Calculated properties

Calculations on an ordered monolayer of the phosphonic acid C8H19O3P (R-PO(OH)2 → RPO3H* + ½ H2, R = octyl) on adsorbate-free Pd(111) surface (3.81 molecules per nm², 1 per cell) with rev-vdW-DF2 (remark: this kind of calculation missed its lab check; r2SCAN+rVV10's magnetism here may be an artefact; without spin, though the layer may be magnetic) yield a film thickness from the topmost atom of the uncoated substrate to the topmost atom of the monolayer, ignoring hydrogen of 9.6 Å.
Calculations on an ordered monolayer of the carboxylic acid C7HF5O2 (R-COOH → RCOO* + H*, R = pentafluorophenyl, H* on a surface anion) on bare rutile TiO2(110) (2.61 molecules per nm², 1 per cell) with rev-vdW-DF2 (remark: this kind of calculation missed its lab check; sensitive to the slab's thickness) yield a film thickness from the topmost atom of the uncoated substrate to the topmost atom of the monolayer, ignoring hydrogen of 6.9 Å.
With rev-vdW-DF2, we obtain for an ordered monolayer of the alcohol C12H26O (R-OH → RO* + H*, R = dodecyl, H* on a surface anion) on bare (101̄0) surface of AlN (2.59 molecules per nm², 2 per cell) (remark: this kind of calculation missed its lab check) a film thickness from the topmost atom of the uncoated substrate to the topmost atom of the monolayer, ignoring hydrogen of 8.4 Å.
With rev-vdW-DF2, we obtain for an ordered monolayer of the phosphonic acid C6H7O3P (R-PO(OH)2 → RPO3H* + H*, R = phenyl, H* on a surface anion) on bare GaN(10-10) (4.06 molecules per nm², 2 per cell) (remark: this kind of calculation missed its lab check; protons moved, so the layer isn't quite the equation's product) a film thickness from the topmost atom of the uncoated substrate to the topmost atom of the monolayer, ignoring hydrogen of 6.9 Å.
Calculations on an ordered monolayer of the thiol C12H26S (R-SH → RS* + H*, R = dodecyl, H* on a surface anion) on clean hexagonal La₂O₃(0001) (2.99 molecules per nm², 2 per cell) with rev-vdW-DF2 (remark: this kind of calculation missed its lab check; includes a rearrangement of the surface) yield a film thickness from the topmost atom of the uncoated substrate to the topmost atom of the monolayer, ignoring hydrogen of 10.1 Å.
Calculations on an ordered monolayer of the thiol C6H5F9S (R-SH → RS* + ½ H2, R = 1H,1H,2H,2H-perfluorohexyl) on adsorbate-free Al(111) surface (3.63 molecules per nm², 1 per cell) with rev-vdW-DF2 (remark: this kind of calculation missed its lab check) yield a film thickness from the topmost atom of the uncoated substrate to the topmost atom of the monolayer, ignoring hydrogen of 9.4 Å.
With rev-vdW-DF2, we obtain for an ordered monolayer of C6H6O (R-OH → RO* + ½ H2, R = phenyl) on adsorbate-free Ir(111) surface (4.49 molecules per nm², 2 per cell) (remark: this kind of calculation missed its lab check) a film thickness from the topmost atom of the uncoated substrate to the topmost atom of the monolayer, ignoring hydrogen of 5.0 Å.
Calculations on an ordered monolayer of the phosphonic acid C6H6F9O3P (R-PO(OH)2 → RPO3H* + H*, R = 1H,1H,2H,2H-perfluorohexyl, H* on a surface anion) on clean monoclinic HfO₂(001) (1.9 molecules per nm², 1 per cell) with rev-vdW-DF2 (remark: this kind of calculation missed its lab check; protons moved, so the layer isn't quite the equation's product; includes a rearrangement of the surface) yield a film thickness from the topmost atom of the uncoated substrate to the topmost atom of the monolayer, ignoring hydrogen of 5.3 Å.
Calculations on an ordered monolayer of the thiol C10H5F17S (R-SH → RS* + ½ H2, R = 1H,1H,2H,2H-perfluorodecyl) on bare NiAl(110) (2.47 molecules per nm², 2 per cell) with rev-vdW-DF2 (remark: this kind of calculation missed its lab check) yield a film thickness from the topmost atom of the uncoated substrate to the topmost atom of the monolayer, ignoring hydrogen of 10.9 Å.
With rev-vdW-DF2, we obtain for an ordered monolayer of the carboxylic acid C7H5F9O2 (R-COOH → RCOO* + ½ H2, R = 1H,1H,2H,2H-perfluorohexyl) on bare Ta(110) (3.72 molecules per nm², 2 per cell) (remark: this kind of calculation missed its lab check; a carboxylate has bent over, and binds through its carbon too) a film thickness from the topmost atom of the uncoated substrate to the topmost atom of the monolayer, ignoring hydrogen of 10.3 Å.
Calculations on an ordered monolayer of the carboxylic acid C7H5F9O2 (R-COOH → RCOO* + H*, R = 1H,1H,2H,2H-perfluorohexyl, H* on a surface anion) on bare SnO₂(110) in the rutile structure (3.11 molecules per nm², 2 per cell) with rev-vdW-DF2 (remark: this kind of calculation missed its lab check; sensitive to the slab's thickness) yield a film thickness from the topmost atom of the uncoated substrate to the topmost atom of the monolayer, ignoring hydrogen of 8.0 Å.